When the reaction O-H* + SiMe3Cl → O-SiMe3* + HCl (first ligand exchange) on amorphous SiO2 with 4.1 OH per nm² (1.45 nm² cell) is calculated with ωB97M-V//r2SCAN+rVV10 (remark: not checked against measurements; one patch of a glass that a learned potential made; the reference surface relaxed to a lower form), the adsorption energy before reaction, E(adsorbed) − E(separated) is -0.84 eV, the E_rxn (separated products vs. separated reactants) is -0.28 eV, the E_rxn at the most stable site found (separated products vs. separated reactants) is -0.35 eV, the ΔE_rxn from the separated reactants to the adsorbed products, prior to desorption is -0.56 eV and the energy needed to release the adsorbed product into the gas phase is 0.28 eV.

When the etch step (*Ge)3GeCl + H(g) → (*Ge)2GeHCl + *Ge• (H• breaking the Ge-Ge back bond) on Ge(111) covered by 1 ML Cl (one per top Ge atom) (lateral cell area of 1.25 nm²) is calculated with r2SCAN+rVV10 (remark: not checked against measurements), the E_ads of the reactant prior to reaction (more negative = stronger binding) is -0.06 eV.

When the etch step Br2(g) → Br (held as an anion, near the surface but with no covalent bond to it) + Br (on its neighbour Si and the site's own Si), with the surface's Si-Si (the named bond) parted (the first reaction of Br2 near the Si-Si back bond of (*Si)2SiBr2; once the site has reacted with 1 Br2) on Si(100)-(2×1), with one Br on each dimer atom (1.18 nm² cell) is calculated with rev-vdW-DF2//r2SCAN+rVV10 (remark: not checked against measurements; includes the strain of a crowded layer; one ligand starts as a bridge to another atom), the E_ads of the reactant prior to reaction (more negative = stronger binding) is -0.32 eV and the E(product) − E(separated reactants) is 0.86 eV.

When the reaction AsH3(g) → AsH2* + H* (dissociative adsorption) at the two atoms of one dimer (bare Si and bare Si) on clean Si(001)-2×1, with one Ge atom just under the site (2.36 nm² cell) is calculated with HSE06-D3(BJ)//r2SCAN+rVV10 (remark: not checked against measurements), the adsorption energy before reaction, E(adsorbed) − E(separated) is -1.22 eV and the energy of the product relative to the separated reactants is -2.62 eV.

When the reaction N-H* + SiMe3(NMe2) → N-SiMe3* + HNMe2 (first ligand exchange) on β-Si3N4(10-10) with 4.5 NH2 and 4.5 NH per nm² (1.32 nm² cell) is calculated with r2SCAN+rVV10 (remark: not checked against measurements), the adsorption energy before reaction, E(adsorbed) − E(separated) is -0.70 eV, the E_rxn (separated products vs. separated reactants) is -0.06 eV, the E_rxn at the most stable site found (separated products vs. separated reactants) is -0.17 eV, the ΔE_rxn from the separated reactants to the adsorbed products, prior to desorption is -0.52 eV and the energy needed to release the adsorbed product into the gas phase is 0.46 eV.